Simulation summary

Formula & System & Theory & Remark & Segregation energy from a substitutional site in bulk NiAl (negative if bound) [eV] \\
\hline
Σ3 (112)[1-10] symmetric tilt CSL boundary in CsCl-type NiAl with Ni substituted by Zr & on a Ni site at a distance of 2.4 Å from the grain boundary plane, 1 solute atom per 0.80 nm² of boundary & DFT-r2SCAN & not checked against measurements & -0.15 \\
Mn substituting for Ni at the coincidence interface of NiAl(110) with O-terminated α-quartz SiO2(0001) & substituting for Ni 1.3 Å from the interface plane, one solute atom per 1.74 nm², matched at 15:8 surface cells, rotated by 30°, SiO2 strained by 2.9% and 0.8% & DFT-r2SCAN & not checked against measurements; an idealized interface, with no sites tried inside the SiO2; the partner has distorted & -1.26 \\